DFT results

Compound	Symmetry	Case	Functional	Remark	Result
CrVO4-type indium orthophosphate	-	-	derived from a search for surface states (r²SCAN)	-	share of the crystal's semilocal gap that the face keeps 94 %
NdOs4P12	Im-3, #204	(100)-oriented surface	DFT-r2SCAN	-	work function 4.60 eV
Rb2CdSn2S4	Iba2, #45	-	DFT-HSE06	-	calculated least direct gap 1.78 eV; calculated band gap with spin-orbit coupling 1.77 eV
La3ZnGaSeS6	P6_3, #173	-	r²SCAN+rVV10	-	density 4.84 g/cm³; energy above competing phases 10 meV/atom; cohesive energy 5.12 eV/atom
MnNiSi	Pnma	-	DFT-r2SCAN	-	bulk modulus 157 GPa
LiCo2Ni2	I4/mmm, #139	-	DFT-r2SCAN	-	shear modulus 60 GPa; Young's modulus 154 GPa
La4Bi2O	I4/mmm	-	r²SCAN+rVV10	-	cohesive energy 5.14 eV/atom
AcP	Fm-3m	-	DFT-HSE06	-	calculated least direct gap 0.75 eV; calculated band gap with spin-orbit coupling 0.48 eV
LiZr3Pd2N	Fd-3m	-	r²SCAN, for its lowest face	-	surface energy 1.40 J/m²; work function 3.30 eV
Ti2TaAu2N2	P6_3/mmc, #194	-	DFT-r2SCAN	-	density 12.57 g/cm³; energy above competing phases 147 meV/atom; cohesive energy 5.81 eV/atom; states at Fermi level 0.33 per eV per atom
Zn2SnSiP4	I-4, #82	-	r²SCANh	-	volume 20.6 Å³/atom
ScAl3C3	P6_3/mmc, #194	(0001)-oriented surface	DFT-r2SCAN	may be polar	surface energy 1.95 J/m2
CaDy2Se4	P2/m, #10	-	r²SCAN+rVV10	4f moments left out	net magnetic moment 0.00 μB/atom
Sc33GeN31	P4mm, #99	-	DFT-r2SCAN	-	net magnetic moment 0.02 μB/atom
Zr2Bi	I4/mmm, #139	(001)-oriented surface	r²SCAN+rVV10	-	work function 3.33 eV
Rh2NiAl	Fm-3m, #225	-	DFT-r2SCAN	-	largest atomic moment 1.13 μB; magnetisation 0.47 T; size of the spin polarisation at Fermi level 82 %; lead of parallel spins over the best other order 103 meV per magnetic atom
Nb2Se3	P-62c, #190	-	r²SCAN+rVV10	-	formation energy -1.01 eV/atom
BiScO4	Pca2_1, #29	-	DFT-r2SCAN	-	density 6.53 g/cm³; energy above competing phases 60 meV/atom; cohesive energy 5.05 eV/atom
InAlO3	Pna21	-	DFT-HSE06	-	calculated band gap 4.19 eV
Rh3Al2Sn	P4/mmm, #123	-	DFT-r2SCAN	-	density 9.22 g/cm³; energy above competing phases 99 meV/atom; cohesive energy 5.30 eV/atom; states at Fermi level 0.31 per eV per atom
La2Ni3	P2_1/c, #14	no spin	DFT-r2SCAN	-	formation energy -0.27 eV/atom
Ba3Nb8H2O11	I4/mmm, #139	-	DFT-r2SCAN	-	density 6.51 g/cm³; energy above competing phases 93 meV/atom; cohesive energy 6.19 eV/atom; states at Fermi level 0.23 per eV per atom
MnP-type PdGe	Pnma	(101) surface	RPBE	-	adsorption energy of C by RPBE 3.50 eV; adsorption energy of CH3 by RPBE 0.80 eV; adsorption energy of C less that of CH3 by RPBE 2.71 eV
FeIrTa2O8	Cmm2	-	r²SCAN+U	-	formation energy -2.37 eV/atom
cubic perovskite SrTaO3	Pm-3m, #221	(310)-oriented surface	r²SCAN+rVV10	-	surface energy 1.37 J/m2
Cu16TcB15S32	P-4, #81	-	HSEsol	-	net magnetic moment 0.00 μB/atom
AlRhO3	R3c, #161	ion: Cu, by: interstitial, directions: 1	a search for hops corrected in HSE06 (with a learned potential, which alone relaxed some or all structures)	-	migration barrier for interstitial Cu along the easiest path, by HSE06 2.26 eV
Zr4Ni2N	Fd-3m, #227	-	DFT-r2SCAN	-	volume 16.1 Å³/atom
Mg2Zr3N5	P63/mmc	-	DFT-r2SCAN	-	density 5.63 g/cm³; energy above competing phases 16 meV/atom; cohesive energy 6.12 eV/atom; states at Fermi level 0.05 per eV per atom
ScNiAl	Cmcm, #63	-	DFT-r2SCAN	-	bulk modulus 122 GPa
cuprous aluminum tetrabromide	P-42c, #112	-	r²SCAN+rVV10	-	formation energy -0.96 eV/atom
Li4Ti5O12	C2/c, #15	(100)-oriented surface	DFT-r2SCAN	-	surface energy 0.91 J/m2